DFT results

pristine W(100), one impact of a neutral 15 eV He atom, incident along the normal, on a line that passes 0.77 Å from W at the top and 1.23 Å from W 1.5 Å below the top, slab at 0 K, depths below the host's highest atom, negative above it
functional: r²SCAN molecular dynamics
remark: one trajectory, not a mean
substrate kinetic energy Ek at 16.9 fs: 0.55 eV
substrate kinetic energy Ek at 22.3 fs: 0.57 eV
substrate kinetic energy Ek at 28 fs: 0.74 eV
substrate kinetic energy Ek at 30.5 fs: 0.71 eV
substrate kinetic energy Ek at 35.5 fs: 0.65 eV
substrate kinetic energy Ek at 81.2 fs: 0.21 eV

bare Pt(111), one impact of a neutral 14.3 eV Xe atom, incident at 45° from the normal, on a line that passes 1.53 Å from Pt at the top and 1.54 Å from Pt at the top, slab at 0 K, depths below the host's highest atom, negative above it
functional: r²SCAN molecular dynamics
remark: one trajectory, not a mean
substrate kinetic energy Ek at 86.7 fs: 1.00 eV
substrate kinetic energy Ek at 90.3 fs: 1.57 eV
substrate kinetic energy Ek at 128.8 fs: 2.80 eV
substrate kinetic energy Ek at 184.9 fs: 2.13 eV
substrate kinetic energy Ek at 239.8 fs: 1.66 eV
substrate kinetic energy Ek at 276.5 fs: 2.00 eV

Si(100)-2×1 fully covered by Cl-Si-Si-Cl dimers, one impact of a neutral 35 eV Ar atom, incident along the normal, aimed at a point 0.1 Å from the highest Si atom, on a line that passes 0.75 Å from Cl 1.9 Å above the top and 0.10 Å from Si at the top, slab at 0 K, depths below the host's highest atom, negative above it
functional: r²SCAN molecular dynamics
remark: one trajectory, not a mean
substrate kinetic energy Ek at 1 fs: 0.00 eV
substrate kinetic energy Ek at 6 fs: 0.00 eV
substrate kinetic energy Ek at 11 fs: 0.01 eV
substrate kinetic energy Ek at 16.2 fs: 0.45 eV
substrate kinetic energy Ek at 21.1 fs: 4.58 eV
substrate kinetic energy Ek at 22.6 fs: 7.25 eV

pristine Cu(111), one impact of a neutral 50 eV Ar atom, incident along the normal, aimed at a point 0.1 Å from the middle of the widest gap between the top atoms, on a line that passes 1.36 Å from Cu at the top and 1.47 Å from Cu at the top, slab at 0 K, depths below the host's highest atom, negative above it
functional: r²SCAN molecular dynamics
remark: one trajectory, not a mean
substrate kinetic energy Ek at 22.7 fs: 2.85 eV
substrate kinetic energy Ek at 29.2 fs: 15.72 eV
substrate kinetic energy Ek at 90.4 fs: 21.28 eV
substrate kinetic energy Ek at 213.7 fs: 11.01 eV
substrate kinetic energy Ek at 301.7 fs: 7.60 eV
substrate kinetic energy Ek at 353 fs: 7.54 eV